Simulation summary

Calculations on amorphous Si70N22H8 at 2.144 g/cm³ with r²SCAN+rVV10 (remark: a learned potential made the glass) yield a constant-volume specific heat (harmonic approximation, 100 K) of 0.273 J/(g K), a constant-volume specific heat (harmonic approximation, 150 K) of 0.445 J/(g K), a constant-volume specific heat (harmonic approximation, 200 K) of 0.580 J/(g K), a constant-volume specific heat (harmonic approximation, 250 K) of 0.682 J/(g K), a constant-volume specific heat (harmonic approximation, 300 K) of 0.759 J/(g K) and a constant-volume specific heat (harmonic approximation, 400 K) of 0.861 J/(g K).
Calculations on amorphous Si50Sr40Ca10 oxynitride with 35% N with r²SCAN (remark: a learned potential made the glass) yield a DC dielectric constant of 11.502.
With r²SCAN+rVV10, we obtain for amorphous Ta0.9Pb0.1Ox (remark: a learned potential made the glass) a k_min(300 K) in the Cahill-Pohl model of 0.67 W/mK, a κ_min (Cahill-Pohl, high-T limit) of 0.71 W/mK, a compressional wave velocity of 3.62 km/s and a transverse sound velocity of 2.00 km/s.
With r²SCAN+rVV10, we obtain for amorphous Ge14S67Se19 (remark: a learned potential made the glass; this method failed its lab check; its conductivities tend to be low) an Allen–Feldman κ at 600 K of 0.138 W/mK.
Calculations on amorphous Hf53Al27Si20 oxide with r²SCAN+rVV10 (remark: a learned potential made the glass) yield a volumetric mass density of 6.48 g/cm³.
Calculations on amorphous Fe0.65Ge0.35 with r²SCAN (remark: a learned potential made the glass) yield a constant-volume specific heat (harmonic approximation, 500 K) of 0.394 J/(g K) and a constant-volume specific heat (harmonic approximation, 600 K) of 0.397 J/(g K).
Calculations on amorphous nickel-boron (75 at.% Ni and 25 at.% B) with r²SCAN (remark: a learned potential made the glass) yield a constant-volume specific heat (harmonic approximation, 500 K) of 0.498 J/(g K) and a constant-volume specific heat (harmonic approximation, 600 K) of 0.508 J/(g K).
With r²SCAN+rVV10, we obtain for amorphous AlBOx (Al:B = 55:45) (remark: a learned potential made the glass; this method failed its lab check; its conductivities tend to be low) an Allen–Feldman thermal conductivity κ_AF at 300 K of 1.02 W/mK and an α(300 K) of 0.466 mm²/s.
With r²SCAN+rVV10, we obtain for amorphous Ta0.74Bi0.14Ti0.12Ox (remark: a learned potential made the glass) a constant-volume specific heat (harmonic approximation, 500 K) of 0.354 J/(g K) and a constant-volume specific heat (harmonic approximation, 600 K) of 0.367 J/(g K).
Calculations on amorphous silicon calcium aluminum oxynitride (Si0.65Ca0.24Al0.11O0.906N0.532) with r²SCAN (remark: a learned potential made the glass) yield a DC dielectric constant of 8.552.
With r²SCAN+rVV10, we obtain for amorphous Sn0.45Zn0.28Ga0.19In0.08Ox (remark: a learned potential made the glass) a k_min(300 K) in the Cahill-Pohl model of 0.96 W/mK, a κ_min (Cahill-Pohl, high-T limit) of 1.1 W/mK, a compressional wave velocity of 5.12 km/s and a transverse sound velocity of 2.64 km/s.
Calculations on amorphous Te0.65Sb0.22Se0.13 with r²SCAN+rVV10 (remark: a learned potential made the glass) yield a constant-volume specific heat (harmonic approximation, 100 K) of 0.175 J/(g K), a constant-volume specific heat (harmonic approximation, 150 K) of 0.191 J/(g K), a constant-volume specific heat (harmonic approximation, 200 K) of 0.198 J/(g K), a constant-volume specific heat (harmonic approximation, 250 K) of 0.201 J/(g K), a constant-volume specific heat (harmonic approximation, 300 K) of 0.203 J/(g K) and a constant-volume specific heat (harmonic approximation, 400 K) of 0.205 J/(g K).
With r²SCAN with HSE06's shift, we obtain for amorphous indium zinc oxide (Zn/(In+Zn) = 0.25) (remark: a learned potential made the glass) a refractive index n at λ = 633 nm of 2.168.
Calculations on amorphous Se0.38Te0.36Ge0.26 with r²SCAN with HSE06's shift (remark: a learned potential made the glass) yield a refractive index n at λ = 1550 nm of 3.212.
Calculations on amorphous hafnium lanthanum oxynitride (Hf0.57La0.43O1.127N0.438) with r²SCAN+rVV10 (remark: a learned potential made the glass) yield a high-frequency dielectric constant of 5.01 and a relative permittivity ε_r (static) of 24.6.
With r²SCAN+rVV10, we obtain for amorphous Se0.71As0.16Sn0.13 (remark: a learned potential made the glass) a mass per unit volume of 4.591 g/cm³, a Young's modulus of 16.567 GPa, an average coordination number of 2.507, an average bond length of 2.485 Å and an energy of formation ΔE_f of -0.112 eV/atom.